First-principles data

Calculations on N on the O site in monoclinic HfO₂ [P2₁/c] (threefold O site, charge +4, 1 unpaired electron, N relaxed off the site, like an interstitial beside a vacancy, no free-carrier scattering, averaged over directions) with r2SCAN + T-matrix and Boltzmann transport (remark: this method missed its lab check on dopants that give free carriers; the defect's scattering is probably a little low; leaves out scattering by the defect's spin or reorientation; the host's anharmonic force constants fit less well than usual) yield a phononic thermal conductivity at 300 K with 1 × 10¹⁷ defects per cubic centimeter of 13.0 W m-1 K-1, a phononic thermal conductivity at 300 K with 1 × 10¹⁸ defects per cubic centimeter of 13.0 W m-1 K-1, a phononic thermal conductivity at 300 K with 1 × 10¹⁹ defects per cubic centimetre of 12.5 W m-1 K-1, a κ_latt(300 K) at a defect concentration of 1×10²⁰ cm⁻³ of 9.54 W m-1 K-1 and a κL at 300 K with 1 × 10²¹ defects/cm³ of 4.58 W m-1 K-1.